Calculated properties

formula	case	method	electron affinity χ [eV]
ordered Sb$_{2}$Se$_{1.5}$Te$_{1.5}$	nanosheet, uniaxial ε = +0.75% along the shortest lattice translation	DFT-PBEsol	4.8
molybdenum oxide MoO$_{2}$	nanosheet	DFT-HSE06	5.7
ordered Bi$_{2}$Te$_{1.5}$Se$_{1.5}$	nanosheet, +2.25% in-plane biaxial strain	r2SCAN+D3(BJ)	5.0
tungsten sulfide WS$_{2}$	nanosheet, -2% in-plane biaxial strain	DFT-PBEsol	3.6